First-principles data

Q: What does LAK on r²SCAN geometries give for a Ga atom (bonded to 5 O at 1.82 to 2.04 Å) in amorphous gallium zinc oxide with an atomic Ga:Zn ratio of 5:1 (non-defective cell, melt-quench realization 3) (remark: such values missed their lab check; a learned potential made the glass)?
A: The ⁷¹Ga quadrupolar coupling constant C_Q is -15.8 MHz.

Task: estimate the HSE06 on r²SCAN geometries result for a Ga atom (with a share of the trapped electrons; neighbours O at 1.90, 1.91 and 1.92 Å; H at 2.17 Å; nearest metal Ga at 2.38 Å; 1.44 Å from the defect) at an O vacancy holding one H (charge -1; as H on metal; the missing O was bonded to 1 In and 2 Ga; nearest metals Ga at 1.4 Å, Ga at 1.6 Å, In at 2.4 Å, Ga at 2.8 Å and Ga at 3.4 Å) in amorphous indium gallium oxide with an atomic In:Ga ratio of 1:5 (remark: such values missed their lab check; a learned potential made the glass; metals trap two of the electrons, and in HSE06 such forms are almost never as stable as charge +1).
Answer: ⁷¹Ga quadrupolar coupling constant C_Q -28.8 MHz and EFG tensor asymmetry 0.30

Task: estimate the r²SCAN result for a Ga atom (bonded to 4 O; 3.05 Å from the defect) at an O vacancy (charge +2; the missing O was bonded to 3 Ga; nearest metals Ga at 2.1 Å, Ga at 2.1 Å, Ga at 2.2 Å, Ga at 3.1 Å and Ga at 3.1 Å) in glassy Ga₂O₃ (remark: such values missed their lab check; a learned potential made the glass).
Answer: ⁷¹Ga quadrupolar coupling constant C_Q -23.1 MHz and EFG tensor asymmetry 0.59

Task: estimate the LAK on r²SCAN geometries result for a Ga atom (bonded to 4 O at 1.80 to 1.92 Å) in amorphous mixed oxide of indium, gallium and zinc in the atomic proportions 1:4:1 (non-defective cell, melt-quench realization 4) (remark: such values missed their lab check; a learned potential made the glass).
Answer: ⁷¹Ga quadrupolar coupling constant C_Q -19.3 MHz